Computed values

c-In2O3, Bi_In, In(C2) site, q = +2 | r2SCAN | Bi displacement from the ideal lattice site 0.03 angstrom
the reaction N2H4* → 2 NH2* on Mo(321) precovered with 10.8 F per nm², 1.11 nm² cell | optB88-vdW//rev-vdW-DF2 (remark: the same calculation in rev-vdW-DF2 missed its lab check on clean surfaces' barriers; the layer rearranges into a higher form than its reference, and a lower one may exist) | E_a from the adsorbed reactant 0.74 eV
Nb2O5 with an amorphous structure, reaction Nb-O + HF → Nb-F + H-O of one molecule with one Nb-O bond, one typical bond, r = 2 Å, θ(Nb–O–Nb) = 163°, nearest neighbors of attacked Nb: 6 O, of leaving O: 2 Nb | transition-state theory on r²SCAN+rVV10 (remark: not checked against measurements; a learned potential made the glass; other bonds change too; the search is unsure in glasses with a metal; includes the molecule's move from another atom, where it may react more easily; the attacked bond doesn't fully break; no tunnelling or back reaction) | decadic logarithm of the rate coefficient in s⁻¹ for a molecule in the site neighbouring the bond at 400 °C 5.1 | decadic logarithm of the rate coefficient in s⁻¹ for a molecule in the site neighbouring the bond at 900 °C 8.4
amorphous ternary oxide containing indium and zinc in a mole ratio of 1 to 2, Zn atom (bonded to 4 O; 2.63 Å from the defect) at interstitial H (charge +1; as a hydroxyl; nearest metals Zn at 2.3 Å, Zn at 2.4 Å, Zn at 2.6 Å, Zn at 2.6 Å and Zn at 2.6 Å) | r2SCAN (remark: such values missed their lab check; a learned potential made the glass) | ⁶⁷Zn quadrupole coupling C_Q (eQV_zz/h) 20.7 MHz | EFG tensor asymmetry 0.46
the gas-phase protolysis TiBr4 + PH3 → Ti(PH2)Br3 + HBr | PW6B95-D3(BJ)//ωB97X-D3(BJ) (remark: the same calculation in ωB97M-V missed its lab check on activation energies) | singlet TS enthalpy relative to isolated reactants (T = 298 K) 141.0 kJ/mol
thermal ALD of TaN on N-terminated ε-TaN(10-11) from Ta(N(CH3)2)5, then (CH3)3CNH2, doses: 10 Pa for 2 s then 100 Pa for 10 s, with 5 s purges | a mean-field microkinetic model on optB88-vdW//rev-vdW-DF2 (worse than guessing on published processes) (remark: this model missed its lab check; the model lacks some of a nitride's states, so a lack of growth may be false; the model has no sink for the precursor's carbon, so any that stays limits growth; no growth of TaN, with solid C favoured; that may be false, as this functional puts deposition too far uphill) | net N loading per cycle at T = 400 °C 0.00 atoms/nm² | net Ta loading per cycle at T = 400 °C 0.00 atoms/nm²
gas-phase dissociation LaPhCl2 → LaCl2 + Ph | PBE0-D3(BJ)//ωB97X-D3(BJ) (remark: not checked against measurements) | bond dissociation energy D_0 3.26 eV
amorphous In-Zn oxide (In:Zn = 5:1), Zn atom (bonded to 3 O; to 4 O without the defect; 1.61 Å from the defect) at an O vacancy with one H 2.3 Å away (charge -1; as H on metal; the missing O was bonded to 1 In and 2 Zn; the metals nearest to the vacant site are Zn at 1.5 Å, Zn at 1.6 Å, In at 1.8 Å, In at 3.0 Å and In at 3.7 Å) | HSE06 on r²SCAN geometries (remark: such values missed their lab check; a learned potential made the glass; it may ionize in a larger cell; metals trap two of the electrons, and in HSE06 such forms are almost never as stable as charge +1) | ⁶⁷Zn quadrupole coupling C_Q (eQV_zz/h) -14.3 MHz
wurtzite GaN (space group P6_3mc, #186), Li_Ga-S_N complex, charge +1, spin 1, about Cs symmetry, nucleus: Li with 3 N at 1.88 to 2.13 Å, 1 S at 2.29 Å and 1 Ga at 2.69 Å, part of the defect, 2.12 Å from the atom with the most spin | HSE06 (remark: rough, as it's sensitive to the k-mesh) | contact hyperfine coupling to the lithium-7 nucleus 9.96 MHz | anisotropic ⁷Li hyperfine constant b (A∥ = a + 2b) 2.08 MHz
SnSSe-over-HfSe2 heterostructure (Se-Sn-S upward) with a top-layer displacement of 7/12 along the long cell diagonal relative to AbC CbA stacking, site labels read bottom to top with capitals for anions, layers strained to one common lattice, AbC AcB stacking at 1/3 | r²SCAN+rVV10 (remark: not checked against measurements) | total energy relative to the AbC AcB stacking 17.22 meV per unit cell | vdW gap d_vdW (atomic plane to atomic plane) 3.278 angstrom | electrostatic potential difference (vacuum above minus vacuum below) -327.2 mV
CH4 on the clean WC(0001) surface, W-terminated, intact molecule, surface coverage 1.14 nm^-2 | rev-vdW-DF2 (remark: the same calculation in r2SCAN+rVV10 missed its lab check) | E_ad (negative values indicate attraction to the surface) -0.13 eV
non-crystalline InGaZnO4 formed by cooling at 3 kelvin per picosecond, O atom (neighbours Zn at 1.88 Å (which has 4 O), Zn at 1.93 Å (4 O), Zn at 2.11 Å (4 O), In at 2.13 Å (3 O); 2.5 Å from the defect) at an O vacancy (charge 0; the missing O was bonded to 2 In and 2 Zn; nearest metals In at 1.9 Å, In at 1.9 Å, Zn at 2.2 Å, Zn at 2.3 Å and Ga at 3.4 Å) | r²SCAN with half a core hole (remark: such values missed their lab check; a learned potential made the glass) | O K-edge onset energy relative to that of the same atom in the defect-free cell -0.45 eV | ΔE_centroid (O K-edge XAS, relative to the same atom without the defect) -0.19 eV